We ran harmonic transition-state theory on optB88-vdW//rev-vdW-DF2 on the reaction C2H6* → C2H5* + H* on Ru(10-11) (remark: the same calculation in rev-vdW-DF2 missed its lab check on barriers) and found that its log10 of the forward rate constant in s⁻¹ at 200 °C is 6.9, its log10 of the forward rate constant in s⁻¹ at 300 °C is 7.7, its log10 of the forward rate constant in s⁻¹ at 400 °C is 8.4, its log10 of the reverse rate constant in s⁻¹ at 300 °C, per site at unit coverages is 5.2 and its base-10 logarithm of the reactive sticking coefficient at 300 °C is -3.4.
We ran harmonic transition-state theory on RPBE//rev-vdW-DF2 on the dissociation of cyclo[CH$_{2}$CH$_{2}$CH$_{2}$CHCHCH]* into chd* and H* on the Mo(110) surface (chd: 1,3-cyclohexadiene) and found that its log10 of the forward rate constant in s⁻¹ at 200 °C is 9.4, its log10 of the forward rate constant in s⁻¹ at 300 °C is 10.1, its log10 of the forward rate constant in s⁻¹ at 400 °C is 10.5 and its log10 of the reverse rate constant in s⁻¹ at 300 °C, per site at unit coverages is 6.5.